First-principles data

| crystal | system | method | remark | result |
|---|---|---|---|---|
| amorphous InGaZnO4 of low density (4.75 g/cm³) | In atom (neighbours O at 2.03, 2.12 and 2.16 Å; H at 1.71 Å; nearest metal Zn at 3.03 Å; 1.71 Å from the defect) at an O vacancy holding two H (charge +2; as one H on metal and a hydroxyl; the missing O was bonded to 2 In and 1 Zn; nearest metals In at 2.0 Å, Zn at 2.5 Å, Zn at 2.8 Å, Zn at 3.7 Å and Ga at 4.0 Å) | HSE06 ΔSCF on r2SCAN geometries | not checked against measurements; a learned potential made the glass; includes a lasting rearrangement of the glass; without the cell's charged background, about 0.2 eV higher per unit of positive charge | E_B(In 3d) − ⟨E_B(In 3d, defect-free film)⟩ 0.22 eV |
| bare Ru(0001) | RuO4 adsorbed on a full inhibitor layer of 1,3-dimethylimidazol-2-ylidene (bound by IMe → C5H7N2* + ½ H2; 3.8 per nm²), less one molecule per cell,, 1.57 nm² cell, gas at 10 Pa | transition-state theory on optB88-vdW//r2SCAN+rVV10 | not checked against measurements; with estimated vibrations | log10 θ_eq of the intact molecule at 250 °C, neglecting reactions 0.0 |